DFT results

compound; case; theory; remark; result
non-crystalline InGaZnO₄; "H atom (neighbours Ga at 1.63 Å (which has 3 O), Zn at 1.85 Å (3 O); nearest O at 2.71 and 2.78 Å) at an O vacancy holding one H (charge +1; as H on metal; the missing O was bonded to 2 Ga and 1 Zn; nearest metals Ga at 1.8 Å, Zn at 2.0 Å, Ga at 2.8 Å, Zn at 3.2 Å and In at 3.3 Å)"; LAK on r2SCAN geometries; "such values missed their lab check, which had only other elements; a learned potential made the glass"; "quadrupolar coupling C_Q(²H) 0.071 MHz; quadrupole asymmetry parameter η 0.21"
SiO₂(101) (α-cristobalite, single SiOH: 4.9 nm⁻²); "O atom (in C9H23Al2O2; bonded to C and 2 Al; one of 2 alike) of the adsorbed product of the step O-SiMe3* + [AlMe2(OiPr)]2 → O-Al2Me3(OiPr)2* + SiMe4 (earlier: SiMe3(NMe2) binds at O-H and loses NMe2 as HNMe2), coverage 0.61 per nm²"; PBEsol ΔSCF on r2SCAN+rVV10 geometries; "its lab check passed, but had no case like this; the product may have lower forms"; "O 1s binding energy (referenced to the vacuum level of the adsorbate-free surface, calibrated to one measured line) 537.96 eV; XPS chemical shift of O 1s from the substrate component 0.02 eV"